Crystal	Case	Theory	Remark	Vertical defect level above the valence band edge of amorphous InGaZnO4, charge state +2 to +1 [eV]	Lattice relaxation energy following the vertical +2 → +1 transition [eV]	ΔQ = (Σ m_i ΔR_i²)^½ between charge states +2 and +1 [amu^½ Å]
interstitial indium near the interface between amorphous SiO2 and amorphous InGaZnO4 in model 2	0.6 Å into the amorphous SiO2 from interface 1, bonded to 6 O at charge +3, bonded to 6 O at charge +1	HSE06	one site in one model; a metastable level; this method missed its lab check; includes rebonding	2.87	1.14	10.4